## orthorhombic In3PAs2 (Imm2)
PET-MAD-S 1.6 (machine-learned potential) results
θD^el: 243.0 K

## orthorhombic Au2Cu2ZrLi (Imm2)
MACE-MPA-0 (machine-learned potential) results
θD^el: 243.3 K

## monoclinic Cu2FeSc8 (C2/m)
DFT (PBEsol) results
θD^el: 350.2 K

## rhombohedral TiHfFeLiO6 (R3)
DFT (r2SCAN) results
θD^el: 495.2 K

## orthorhombic Mg3Te2Se (Immm)
PET-OMat-S (machine-learned potential) results
θD^el: 306.2 K

## BeZnCd2SeTe3 (Cm)
hybrid DFT (HSE06) results
θD^el: 210.7 K

## triclinic AlMo4W (P-1)
DFT (r2SCAN) results
θD^el: 441.6 K

## monoclinic AgFrF5 (C2/m)
DFT (PBEsol) results
θD^el: 153.1 K

## inverse Heusler AlCoFe2
DFT (PBEsol) results
θD^el: 551.5 K

## hexagonal PbBa2Br3I3 (P-62m)
AM05 results
θD^el: 160.2 K

## tetragonal Sn4NbTa (I422)
PET-OMat-S (machine-learned potential) results
θD^el: 265.9 K

## monoclinic Sr2Ba4N3H3 (C2/m)
hybrid DFT (HSE06) results
θD^el: 242.0 K

## orthorhombic Hf3MgN (Cmcm)
DFT (PBEsol) results
θD^el: 331.8 K

## monoclinic Ga2Au4Y3 (C2/m)
DFT (PBEsol) results
θD^el: 244.1 K

## orthorhombic NiCoFe10Mn2 (Amm2)
MACE-MPA-0 (machine-learned potential) results
θD^el: 375.6 K

## trigonal CuLaMgP2 (P3m1)
DFT (PBEsol) results
θD^el: 375.0 K

## monoclinic Cd4S3Te (Cm)
PET-OMAD-S+D3(BJ) (machine-learned potential) results
θD^el: 165.5 K

## orthorhombic InCu3Au (Imma)
DFT (PBEsol) results
θD^el: 262.7 K

## orthorhombic Mg2PtGdLa5 (Amm2)
PET-OMat-S (machine-learned potential) results
θD^el: 162.7 K

## rhombohedral KN3 (R-3m)
DFT (PBEsol) results
θD^el: 197.6 K

## tetragonal AgCaSr (I4mm)
DFT (PBEsol) results
θD^el: 188.3 K

## Bi2SeO6 (Ccce)
DFT (PBEsol) results
θD^el: 326.8 K

## monoclinic GaHg2AgSeS3 (Cm)
DFT (r2SCAN) results
θD^el: 185.0 K

## trigonal ZnCdMgSe3 (P3m1)
DFT (PBEsol) results
θD^el: 220.4 K